crystal & symmetry & system & theory & remark & result \\
\hline
amorphous In-Ga-Zn oxide (In:Ga:Zn = 4:2:3) & - & O atom (bonded to 1 In, 1 Ga and 1 Zn; 3.68 Å from the defect) at an O vacancy holding two H (charge 0; as two H on metals; the missing O was bonded to 2 In and 2 Ga; nearest metals Ga at 1.7 Å, Ga at 2.2 Å, In at 2.4 Å, In at 2.4 Å and Zn at 3.6 Å) & r2SCAN meta-GGA & not checked against measurements; a learned potential made the glass; with the core hole its sign may differ & initial-state O 1s binding-energy shift (relative to its element's mean in the defect-free film) -0.15 eV; initial-state O 1s binding-energy shift (relative to the same atom without the defect) -0.02 eV \\
polar orthorhombic ZrO$_{2}$ doped with 6.25% Ce (cation-site basis), dopant-ordered by filling adjacent cation planes perpendicular to the Pca2_1 c axis in turn & - & Zr$_{30}$Ce$_{2}$O$_{64}$ cell, zero applied stress, homogeneous P reversal with polar → spacer and spacer → polar layer transformation & HSE06 on r2SCAN+rVV10 geometries & not checked against measurements & switching barrier 29.4 meV per formula unit \\
polar o-Hf$_{0.5}$Zr$_{0.5}$O$_{2}$ with 3.12% of the cations replaced by Ce & - & no applied stress, one SQS realization with cell contents Zr$_{16}$Hf$_{15}$CeO$_{64}$ & r2SCAN+rVV10 & not checked against measurements & theoretical band gap (counting any defect levels) 2.42 eV \\
gaseous HCNH & - & name: iminomethyl radical & CCSD(T)//ωB97X-D3(BJ) & not checked against measurements & vertical ionization energy 8.55 eV; anion vertical detachment energy 0.77 eV \\
tetragonal WSi$_{2}$ & I4/mmm, tetragonal & free-standing (110) slab, 0.68 nm thick,, slab of 3 atomic layers, ordered Cl adlayer (5.6 atoms/nm²) on the top surface & r2SCAN meta-GGA & magnetic here, unlike the bulk, perhaps spuriously & largest atomic magnetic moment 0.35 μB; lowest atomic magnetic moment (negative if opposed to the largest) 0.00 μB; net sum of the atomic magnetic moments (per 10-atom cell) 0.58 μB \\
low-density amorphous InGaZnO$_{4}$ (5.53 g/cm³) & - & O atom (bonded to 1 Ga and 2 Zn; 3.55 Å from the defect) at interstitial H (charge -1; as a hydroxyl; nearest metals Zn at 2.4 Å, In at 2.5 Å, In at 2.5 Å, In at 2.6 Å and Ga at 2.9 Å) & LAK on r2SCAN geometries & such values missed their lab check; a learned potential made the glass; it may ionize in a larger cell; metals trap two of the electrons, and in HSE06 such forms are almost never as stable as charge +1 & quadrupole coupling C_Q of ¹⁷O 5.05 MHz \\
amorphous SiO$_{2}$ on (001) β-Ga$_{2}$O$_{3}$ & - & Si atom (bonded to 4 O at 1.61 to 1.62 Å; 6.4 Å into the amorphous SiO2 from the interface) in a stack & HSE06 ΔSCF & atoms' shifts narrowly missed their lab check; one small model of the interface; the frozen core made Si's shifts 12% too large in test molecules & core-level Si 2p binding-energy shift (relative to the mean line inside the amorphous SiO2) -0.12 eV \\
Ti at the Cu(111)/Ta$_{2}$N(0001) coincidence interface (trigonal Ta$_{2}$N, Ta-terminated) & - & solute on the most open Cu site, one per 0.72 nm², 13:9 cell match, 13.9° rotation, Ta$_{2}$N strain -1.2% and -1.2% & r2SCAN meta-GGA & not checked against measurements; an idealized interface, with no sites tried inside the Ta2N & segregation energy from a substitutional site in bulk Cu (negative if bound) -0.40 eV \\
clean Ru(0001) surface & - & reaction Hf(NO3)4 → HfN4O12* (with its ring open) at a full inhibitor layer of aniline (bound by aniline → C6H6N* + ½ H2; 1.9 per nm²), less one molecule per cell,, cell footprint 1.57 nm² & r2SCAN+rVV10 & not checked against measurements; from a constrained structure, not a true saddle & transition-state energy (relative to the separated reactants) -4.06 eV \\
MgO & Fm-3m & interstitial Pd, in the growth that favours it most, with chemical potentials relative to the elements of 0 eV for Pd & r2SCAN with HSE06 band edges & a lower state may be missing; not checked against measurements & formation energy with Fermi level at valence band top (charge +2) 4.42 eV; formation energy with Fermi level at valence band top (charge +1) 6.58 eV; formation energy with Fermi level at valence band top (charge 0) 9.70 eV; formation energy with Fermi level at valence band top (charge -1) 16.81 eV; formation energy with Fermi level in mid gap 9.70 eV \\
polar orthorhombic (Pca21) HfO2 with Al on 6.25% of the cation sites, Ce on 3.12% of the cation sites and compensating vacancies on 1.56% of the O sites & - & stress-free, one quasi-random Hf29Al2CeO63 cell, uniform polarization reversal with oxygen crossing the cation planes, through Pbcm & DFT-LDA & not checked against measurements; includes an atom's hop to another site & switching barrier 155.3 meV per formula unit; energy of the reversed state relative to the start, with the dopants left in place 16.9 meV per formula unit; spontaneous polarization (half the charge switched along c) 75.7 μC/cm² \\
clean TiN(100) surface & - & etch step *NH + HBr(g) → Br (on 1 Ti) + *NH-H (HBr splitting its H-Br bond; once the site has reacted with 1 HBr), simulation cell with a 1.16 nm² cross-section parallel to the surface & transition-state theory on RPBE//r2SCAN+rVV10 & not checked against measurements & log10 of the rate of crossing the barrier in s⁻¹ (from the gas at 1 Torr, per free site, 250 °C) -1.2; log10 of the rate of crossing the barrier in s⁻¹ (from the gas at 1 Torr, per free site, 600 °C) 0.5; log10 of the rate constant of crossing the barrier in s⁻¹ (from the adsorbed state, 25 °C) 3.2; log10 of the rate constant of crossing the barrier in s⁻¹ (from the adsorbed state, 250 °C) 7.4 \\
the gas-phase dissociation Si(SiH3)F3⁺ → Si(SiH3)F2 + F⁺ & - & - & ωB97M-V//ωB97X-D3(BJ) & not checked against measurements & dissociation energy at 0 K 13.66 eV \\
densified vitreous SiO$_{2}$ & - & one Cl2 molecule, in the ring of 8 Si and 8 O forming one cell's limiting constriction, whose centre lies 2.12 Å from the nearest atom of the undistorted network, shortest contact 2.65 Å for Cl···O & rev-vdW-DF2 on r2SCAN+rVV10 geometries & not checked against measurements; the glass is a bond-switching model; for the intact gas, which may also react with the glass; a lower path may be missing & barrier to permeation (highest point of the easiest path through the glass, relative to the free gas) 3.55 eV; barrier to diffusion (highest point of the easiest path through the glass, relative to the lowest site) 3.13 eV \\
Al(C$_{2}$H$_{5}$)$_{3}$ adsorbed on the Cl-precovered (6.4 nm⁻²), Al/Ni-terminated NiAl(110) surface & - & 0.94 nm² of surface per periodic cell & r2SCAN+rVV10//rev-vdW-DF2 & the same calculation in rev-vdW-DF2 missed its lab check on clean surfaces; the layer rearranges into a higher form than its reference, and a lower one may exist; it may split as it lands; the search may have missed a lower arrangement of the layer; it binds differently on the clean surface & change in adsorption energy from the clean surface (positive if weaker) 0.52 eV \\
one niobium atom on an unsupported, defect-free monolayer of 1H-WSe$_{2}$ & - & where the atom settles on the sheet & r2SCAN+rVV10 & - & Bader charge of Nb 0.78 e; Hirshfeld moment of Nb 3.11 μB; net spin moment 5 μB; shortest Nb-Se distance 2.54 Å; shortest Nb-W distance 3.14 Å \\